Al_Ga with added F near the a-Al2O3/a-InGaZnO4 interface (2.2 Å into the amorphous InGaZnO4 from interface 1) was studied in HSE (remark: one site in one model; includes a wider rearrangement of the stack; not checked against measurements), where its binding energy versus interstitial F 6.3 Å into amorphous InGaZnO4, positive if bound, p-type limit with E_F at the a-InGaZnO4 VBM equals -3.08 eV.